{"compound": "CaTe3O8", "space_group": "C2/c", "method": "G0W0@r2SCAN", "theoretical smallest vertical QP gap minus fundamental QP gap (G₀W₀ without e–h interaction) [eV]": 0.08}
{"compound": "Mg2CdZnSe4", "space_group": "I-42m", "method": "G0W0@r2SCAN", "theoretical smallest vertical QP gap minus fundamental QP gap (G₀W₀ without e–h interaction) [eV]": 0.00}
{"compound": "Ag2HgGeTe4", "space_group": "I-4", "method": "G0W0@r2SCAN", "theoretical smallest vertical QP gap minus fundamental QP gap (G₀W₀ without e–h interaction) [eV]": 0.00}
{"compound": "Ag2TiO3", "space_group": "C2/c", "method": "G0W0@r2SCAN", "theoretical smallest vertical QP gap minus fundamental QP gap (G₀W₀ without e–h interaction) [eV]": 0.00}
{"compound": "AlS", "space_group": "R3m", "method": "G0W0@r2SCAN", "theoretical smallest vertical QP gap minus fundamental QP gap (G₀W₀ without e–h interaction) [eV]": 1.06}